Calculated properties

Calculations on the tin carbide SnC in P6₃mc with PET-OMat-S (machine-learned potential) yield a lowest ω_opt(Γ) (< 0 if imaginary) of 78.81 1/cm.

With PBEsol, we obtain for AsGaInP in R3m (uniaxial strain ε = +1.5% along [0001]) a lowest ω_opt(Γ) (< 0 if imaginary) of 55.95 1/cm.

With SevenNet-l3i5 (machine-learned potential), we obtain for the titanium chromium nitride Ti₄Cr₃N₇ in C2/m a lowest ω_opt(Γ) (< 0 if imaginary) of 75.54 1/cm.

Calculations on the lead calcium zirconium oxide PbCaZr₂O₆ in P4/mmm with MACE-MPA-0 (machine-learned potential) yield a lowest ω_opt(Γ) (< 0 if imaginary) of -152.8 1/cm.

With PBEsol, we obtain for Nb2CGe MAX phase in P63/mmc a lowest ω_opt(Γ) (< 0 if imaginary) of 101.9 1/cm.

With PET-OMAD-S (machine-learned potential), we obtain for the magnesium zirconium osmium carbide MgZrOs₂C₄ in P4mm a lowest ω_opt(Γ) (< 0 if imaginary) of 75.41 1/cm.

With PET-MAD-S 1.6 (machine-learned potential), we obtain for TiWC in P3m1 a lowest ω_opt(Γ) (< 0 if imaginary) of 171.2 1/cm.

With PBE, we obtain for a freestanding sheet of NbSSe a lowest ω_opt(Γ) (< 0 if imaginary) of 148.8 1/cm.

With MACE-MPA-0 (machine-learned potential), we obtain for the magnesium cadmium zinc telluride MgCdZn₂Te₄ in P-4m2 a lowest ω_opt(Γ) (< 0 if imaginary) of 35.13 1/cm.

Calculations on alpha-Zr in P6₃/mmc (-1.2% (0001) biaxial strain) with r2SCAN yield a lowest ω_opt(Γ) (< 0 if imaginary) of 86.58 1/cm.

Calculations on Sc3GaN4 in R-3m with PBEsol yield a lowest ω_opt(Γ) (< 0 if imaginary) of 108.5 1/cm and a mean electronic dielectric constant ε∞ of 10.31.

With PBEsol, we obtain for ordered PbTe₀.₂₅Se₀.₇₅ in Pm-3m (uniaxial strain ε = -1.2% along [111]) a lowest ω_opt(Γ) (< 0 if imaginary) of 10.97 1/cm.

Calculations on CdS₂Se₂Zn₃ in R3m (ε_biax = +2.4% in the (11-20) plane, all other strains zero) with PBEsol yield a lowest ω_opt(Γ) (< 0 if imaginary) of 40.39 1/cm.

With LDA, we obtain for the sodium silver oxide Na₃AgO in Pm-3m (-0.8% (001) biaxial strain) a lowest ω_opt(Γ) (< 0 if imaginary) of 90.43 1/cm.

With PET-MAD-S 1.6 (machine-learned potential), we obtain for Al3As2P in P3m1 a lowest ω_opt(Γ) (< 0 if imaginary) of 68.93 1/cm.

Calculations on ordered In₀.₅Al₀.₅P in P-4m2 (-0.8% (001) biaxial strain) with PET-MAD-S 1.6 (machine-learned potential) yield a lowest ω_opt(Γ) (< 0 if imaginary) of 102.3 1/cm.

With PBEsol, we obtain for hexagonal B₂Mg a lowest ω_opt(Γ) (< 0 if imaginary) of 344.0 1/cm.

With PET-OMat-S (machine-learned potential), we obtain for InAlSb2 in P3m1 (on the lattice of InGaSb2) a lowest ω_opt(Γ) (< 0 if imaginary) of 37.03 1/cm.

Calculations on the calcium titanium tin oxide Ca₂TiSnO₆ in P4/mmm with PBE yield a lowest ω_opt(Γ) (< 0 if imaginary) of -170.2 1/cm.

Calculations on Mg3Se2Te in P63mc with PET-OMAD-S+D3(BJ) (machine-learned potential) yield a lowest ω_opt(Γ) (< 0 if imaginary) of 21.95 1/cm.

Calculations on the cobalt nickel telluride CoNiTe₂ in P-3m1 with PBEsol yield a lowest ω_opt(Γ) (< 0 if imaginary) of 92.57 1/cm.

Calculations on a freestanding sheet of C (biaxially strained in plane by -1.6%) with PBEsol yield a lowest ω_opt(Γ) (< 0 if imaginary) of 873.1 1/cm.

Calculations on ceria (CeO₂) (uniaxial strain ε = +2% along [110]) with r2SCAN yield a lowest ω_opt(Γ) (< 0 if imaginary) of 258.2 1/cm.

With PBE, we obtain for the hafnium vanadium oxide HfV₃O₈ in Immm a lowest ω_opt(Γ) (< 0 if imaginary) of -95.64 1/cm.